First-principles data

## PH3 adsorbed on bare MgO(100), coverage 0.71 per nm², intact
r2SCAN+rVV10 results
min. d(P–Mg), adsorbate P to surface Mg: 2.87 Å
largest P-H bond length change, adsorbed minus free molecule: -0.003 Å